DFT results

Compound  Space group  Theory  Alloy formation energy referenced to the C2/m phases of silicon and carbon [meV/atom]
SiC  Cm, monoclinic  GFN1-xTB (tight binding)  120.6